When Ti3Nb2Ru3 (space group Cmmm) (+1.5% shear strain between [010] and [100]) is calculated with r2SCAN, the ⟨d$_{NN}$⟩ is 2.668 Å, the shortest Ru–X distance (X in the first shell) is 2.665 Å and the longest center-to-vertex distance in the Ru coordination polyhedron is 2.744 Å.
When B4NP2As (space group P3m1) (at 5 GPa) is calculated with r2SCAN, the relative volume change is -2.635 %.
When CoPtAl$_{2}$ (space group P2$_{1}$) is calculated with HSE06 (remark: doubtful), the average volume per atom is 14 A^3/atom.
When SrCu$_{2}$GeSb$_{2}$ (space group P$\bar{3}$m1) is calculated with PET-MAD-S 1.6 (machine-learned potential), the Voigt–Reuss–Hill shear modulus is 12.57 GPa, the Hill Young's modulus E$_{H}$ is 34.83 GPa, the stiffness matrix element C11 is 78.05 GPa, the stiffness matrix element C12 is 60.51 GPa, the stiffness matrix element C13 is 41.84 GPa and the stiffness matrix element C33 is 47.03 GPa.
We ran HSE06 on LaCr2SiGeC (space group P4mm) and found that its lowest optical-branch frequency at the BZ center (negative for an imaginary mode) is 147.2 cm^-1.
When C12H4F4Cl2Se2 (space group P-1) (-1% uniaxial strain along [010]) is calculated with HSE06+D3 (remark: doubtful), the average electron effective mass is 2.95 m_e.
We ran optB88-vdW on C$_{8}$H$_{7}$ClO$_{2}$Ru (space group P$\bar{1}$) (remark: doubtful) and found that its average electron effective mass is 3.21 m_e.
When Nb$_{2}$Co$_{4}$Si$_{3}$ (space group P$\bar{3}$m1) is calculated with PBEsol, the electronic DOS in a window of about ±0.2 eV centered on the Fermi energy is 0.841 states/eV per atom.
When C$_{16}$H$_{10}$ZnN$_{4}$O$_{2}$ (space group P$\bar{1}$) (uniaxial [100] strain of -2.4%) is calculated with SevenNet-l3i5+D3(BJ) (machine-learned potential), the average volume per atom is 9 A^3/atom.
When Zn4TeSSe2 (space group Cm) (+2.4% uniaxial strain along [010]) is calculated with PBEsol+U, the calculated band gap is 1.2 eV.
When InFeGaF6 (space group C2) (spins up-down-up-down) is calculated with WC, the largest local magnetic moment (spin contribution) is 3.634 μ_B and the energy relative to the FM-initialized state is 0.865 meV per Fe atom.
We ran PBEsol on Au$_{2}$Cu (space group Fmmm) (ordered, space group I4/mmm) and found that its k (589 nm) is 3.082 and its k (193 nm) is 1.523.
We ran PBEsol on Sb (space group Pm$\bar{3}$m) and found that its electronic DOS in a window of about ±0.2 eV centered on the Fermi energy is 0.499 states/eV per atom and its ⟨v$_{F}$⟩ is 15.82 10⁵ m/s.
When AsAl$_{3}$N$_{2}$P$_{2}$ (space group P3m1) (using the InAl$_{3}$N$_{2}$P$_{2}$ cell parameters) is calculated with r2SCAN, the ⟨d$_{NN}$⟩ is 2.116 Å and the mean As-site bond distance (CN = 4) is 2.447 Å.
We ran HSE06 on Sr3MnN3 (space group P63/m) (spins ferromagnetic) and found that its calculated band gap is 0.0 eV.
We ran PBEsol on NaGaTe2 (space group P-4m2) and found that its calculated band gap is 0.3 eV.
We ran rMGGAC on TeO$_{2}$F$_{2}$ (space group P4/mmm) and found that its optical transition energy (median) is 11.80 eV.
We ran PBEsol on Cd$_{4}$MgS$_{5}$ (space group I$\bar{4}$m2) and found that its stiffness matrix element C13 is 54.35 GPa, its stiffness matrix element C33 is 71.96 GPa, its stiffness matrix element C44 is 26.13 GPa, its ν$_{VRH}$ is 0.368, its longitudinal sound velocity v$_{l}$ (polycrystalline) is 4.412 km/s and its v$_{t}$ (polycrystal) is 2.013 km/s.
When CS$_{2}$ (space group P4$_{2}$/mnm) (at a pressure of 4 GPa) is calculated with HISS, the calculated band gap is 3.2 eV.
When Ta$_{5}$VRhNi (space group Pmm2) is calculated with PBEsol, the electronic DOS in a window of about ±0.2 eV centered on the Fermi energy is 0.770 states/eV per atom.
We ran SevenNet-0 (machine-learned potential) on Fe$_{2}$Te$_{3}$ (space group R$\bar{3}$) and found that its lowest optical-branch frequency at the BZ center (negative for an imaginary mode) is 57.42 cm^-1.
When Pt$_{5}$Zn$_{3}$ (space group Cmmm) is calculated with MACE-MPA-0 (machine-learned potential), the average volume per atom is 15 A^3/atom.
We ran r2SCAN on CaLa$_{2}$RhO$_{6}$ (space group R$\bar{3}$) ((0001)-plane biaxial strain: -2.25%) and found that its spin polarization near E$_{F}$ is -99.54 %, its largest local magnetic moment (spin contribution) is 0.569 μ_B and its average of the two in-plane principal stresses (tension taken as positive) is -5.837 GPa.
When C2H6Cl5TaTe (space group Cmc21) is calculated with DSH, the calculated smallest direct gap is 3.955 eV.